{"formula": "clean AlAs(110)", "case": "reaction Al(CH3)3(g) → Al(CH3)2* + CH3* (dissociative adsorption; Al(CH3)2 goes to the As atom and CH3 to the Al atom) at two bonded surface atoms (bare Al and bare As), 1.36 nm² cell", "xc": "rev-vdW-DF2//r2SCAN+rVV10", "remark": "r2SCAN+rVV10 missed its lab check on barriers", "activation energy with respect to the adsorbed reactant [eV]": 0.16, "apparent barrier referenced to separated reactants [eV]": -1.12, "reverse barrier height Eb,rev [eV]": 0.27, "overall barrier height, largest energy difference between any state and a later, higher one [eV]": 0.16}
{"formula": "Si(100)-(2×1), with one NH2 and one H on each dimer, and every NH2 on the same side of the row", "case": "reaction N-H* + AlMe2(OiPr) → N-AlMe(OiPr)* + CH4 (first ligand exchange), 1.18 nm² cell", "xc": "HSE06-D3(BJ)//r2SCAN+rVV10", "remark": "r2SCAN+rVV10 missed its lab check on barriers", "ΔE‡ relative to the adsorbed reactants [eV]": 1.17, "E(TS) − E(separated reactants) [eV]": -0.47, "Ea,rev (from adsorbed products) [eV]": 1.17}
{"formula": "amorphous Si3N4 with 4.3 NH2 and 4.3 NH per nm²", "case": "reaction NH2* + triazole → C2H2N3* + NH3 (triazole = 1,2,4-triazole), 1.16 nm² cell", "xc": "HSE06-D3(BJ)//r2SCAN+rVV10", "remark": "r2SCAN+rVV10 missed its lab check on barriers; a lower path may exist; its edge-sharing tetrahedra may be unusually reactive; one patch of a glass that a learned potential made; the slab has a lower form", "energy barrier with respect to the adsorbed state [eV]": 1.44, "transition-state energy referenced to the reactants at infinite separation [eV]": 0.32}
{"formula": "fivefold-coordinated site on GaF3(01-12)", "case": "ligand transfer F* + AlCl(CH3)2 → Cl* + AlF(CH3)2, which hands Cl to a top Ga atom (originally bonded to 5 F), periodic surface cell, 2.01 nm² in area", "xc": "ωB97M-V//r2SCAN+rVV10", "remark": "r2SCAN+rVV10 missed its lab check on barriers; no saddle was found; the ligand ends on another atom", "reaction barrier with respect to the adsorbed reactant [eV]": 1.79}
{"formula": "otherwise H-terminated GaN(0001)", "case": "reaction CH3* + H* → CH4(g) (recombinative desorption) at two neighbouring top atoms (B-CH3 and Ga-H), H on 3 of every 4 surface atoms, 1.05 nm² slab cell", "xc": "RPBE//r2SCAN+rVV10", "remark": "r2SCAN+rVV10 missed its lab check on barriers", "activation energy referenced to an intermediate [eV]": 2.22, "backward barrier from an intermediate [eV]": 2.55}
{"formula": "OH-terminated α-cristobalite SiO2(101) with 4.9 OH nm⁻² as single silanols", "case": "reaction O-H* + SiH2(NHtBu)2 → O-SiH(NHtBu)2* + H2 (first ligand exchange), simulation box cross-sectional area: 1.63 nm2", "xc": "RPBE//r2SCAN+rVV10", "remark": "r2SCAN+rVV10 missed its lab check on barriers", "ΔE‡ relative to the adsorbed reactants [eV]": 1.57, "E(TS) − E(separated reactants) [eV]": 1.68, "Ea,rev (from adsorbed products) [eV]": 2.51, "effective activation barrier E_eff (maximum height of any state above any preceding state, desorption included) [eV]": 1.68}
{"formula": "amorphous Al2O3 with 7.2 OH per 100 Å² of surface", "case": "reaction O-H* + Mo(NtBu)2(NMe2)2 → O-Mo(NtBu)2(NMe2)* + HNMe2 (Mo(NtBu)2(NMe2)2 = bis(tert-butylimido)bis(dimethylamido)molybdenum) at a full inhibitor layer of acetylacetone (enol) (bound by Hacac + OH* → C5H7O2* + H2O; 3.6 per nm²), 1.11 nm² of surface per supercell", "xc": "r2SCAN+rVV10", "remark": "not checked against measurements; a surface atom is drawn up, over an unknown barrier; an unconfirmed saddle; crowded by its periodic images; one patch of a glass that a learned potential made; the slab has a lower form", "energy barrier with respect to the adsorbed state [eV]": 1.61}
{"formula": "amorphous InGaZnO4 with 6.9 OH per 100 Å² of surface", "case": "reaction BuSH → SBu* + H* (by S-H scission; BuSH = butanethiol), 1.16 nm² of surface per supercell", "xc": "optB88-vdW//r2SCAN+rVV10", "remark": "r2SCAN+rVV10 missed its lab check on barriers; a lower path may exist; one patch of a glass that a learned potential made; the slab has a lower form", "energy barrier with respect to the adsorbed state [eV]": 0.44, "transition-state energy referenced to the reactants at infinite separation [eV]": -0.59}
{"formula": "otherwise clean Si(001)-2×1 with one Ge atom replacing the atom at the nearest equivalent top site not bonded to the site", "case": "reaction SiH2Cl* → SiH2* + Cl* (decomposition of an adsorbed fragment; the group's Cl moves to a surface Si atom that is three or more bonds from its site, and its Si atom bonds to a surface Si atom that is two bonds from its site) at the two atoms of one dimer (Si-SiH2Cl and Si-Cl), slab model with a 2.36 nm² lateral cell", "xc": "HSE06-D3(BJ)//r2SCAN+rVV10", "remark": "r2SCAN+rVV10 missed its lab check on barriers; the path was followed in a higher electronic state", "forward reaction barrier, Ea,fwd [eV]": 0.77, "reverse barrier height Eb,rev [eV]": 1.37}
{"formula": "bare m-HfO2(-111) surface", "case": "ligand transfer O* + CCl4 → O-CCl3* + Cl*, which hands Cl to a top Hf atom (originally bonded to 6 O), periodic surface cell, 1.31 nm² in area", "xc": "HSE06-D3(BJ)//r2SCAN+rVV10", "remark": "not checked against measurements; a lower path may exist; the ligand ends on another atom; the saddle may be that of another motion", "reaction barrier with respect to the adsorbed reactant [eV]": 1.70, "energy of the TS referenced to the separated reactants [eV]": 0.82, "transition-state energy relative to the final state, ETS − EFS [eV]": 4.17, "maximum energy climb along the reaction path, from any state to a later one [eV]": 1.72}
{"formula": "Si28B6P4O75 model of BPSG with three B and two P for every 14 Si", "case": "reaction P-O + NH3 → P-NH2 + H-O of one molecule with one P-O bond, at the bond with the lowest-energy activated complex found", "xc": "PBE0-D3(BJ) on r2SCAN+rVV10 geometries", "remark": "barely checked against measurements; the glass is a bond-switching model; probably about 0.2 eV too low, to judge by coupled cluster on molecules; includes the molecule's move from another atom, where it may react more easily", "ETS − E(lowest state of the molecule beside the bond) [eV]": 2.01}
{"formula": "amorphous MoO3 with 4.1 × 10¹⁴ OH/cm² (model of Mo native oxide)", "case": "reaction O-H* + HfCp2Me2 → O-Hf(C5H5)2Me* + CH4 (HfCp2Me2 = bis(cyclopentadienyl)dimethylhafnium), 1.46 nm² of surface per supercell", "xc": "rev-vdW-DF2//r2SCAN+rVV10", "remark": "r2SCAN+rVV10 missed its lab check on barriers; from a constrained structure, not a true saddle; one patch of a glass that a learned potential made", "energy barrier with respect to the adsorbed state [eV]": 0.61, "transition-state energy referenced to the reactants at infinite separation [eV]": -0.17}
{"formula": "4H-polytype SiC(11-20) otherwise covered by H", "case": "reaction B(CH3)3(g) → B(CH3)2* + CH3* (dissociative adsorption; B(CH3)2 goes to the C atom and CH3 to the Si atom) at two bonded surface atoms (bare Si and bare C), slab model with a 1.07 nm² lateral cell", "xc": "r2SCAN+rVV10", "remark": "this method missed its lab check on barriers", "activation energy with respect to the adsorbed reactant [eV]": 0.30, "apparent barrier referenced to separated reactants [eV]": -0.16, "reverse barrier height Eb,rev [eV]": 1.92, "overall barrier height, largest energy difference between any state and a later, higher one [eV]": 0.30}
{"formula": "Ge(111) with a monolayer of H (one on each outermost Ge atom)", "case": "etch step (*Ge)3GeH + HF(g) → (*Ge)3GeF + H2(g) (HF replacing H), simulation box with 1.25 nm² in-plane area", "xc": "HSE06-D3(BJ)//r2SCAN+rVV10 with a CCSD(T) cluster correction", "remark": "r2SCAN+rVV10 missed its lab check on barriers", "reaction barrier measured from the adsorbed initial state [eV]": 1.77, "ΔE‡ measured from the separated reactants [eV]": 1.68, "reverse barrier height measured from the adsorbed product state [eV]": 1.98}
{"formula": "bare TiN(100)", "case": "reaction [C5H4N]* + Ru(chd)(CO)3 → [C5H4N]Ru(chd)(CO)2* + CO (Ru(chd)(CO)3 = tricarbonyl(1,3-cyclohexadiene)ruthenium) at a full inhibitor layer of pyridine (bound by pyridine → C5H4N* + ½ H2; 4.5 per nm²), 1.78 nm² cell", "xc": "optB88-vdW//r2SCAN+rVV10", "remark": "not checked against measurements; from a constrained structure, not a true saddle; its electronic state is in doubt", "energy barrier with respect to the adsorbed state [eV]": 6.49}
{"formula": "F-covered monoclinic ZrO2(-111), 18.0 F atoms/nm²", "case": "ligand transfer F* + HI → I* + HF, which hands I to a top Zr atom (originally bonded to 5 F and 3 O), periodic surface cell, 1.33 nm² in area", "xc": "HSE06-D3(BJ)//r2SCAN+rVV10", "remark": "r2SCAN+rVV10 missed its lab check on barriers; a lower path may exist; the starting site has a lower form; the surface is metastable, as it has a lower form", "reaction barrier with respect to the adsorbed reactant [eV]": 0.88, "energy of the TS referenced to the separated reactants [eV]": 0.41, "Ea,rev (from the adsorbed products) [eV]": 0.38, "max_(i<j) (Ej − Ei) along the reaction path, including desorption [eV]": 0.88}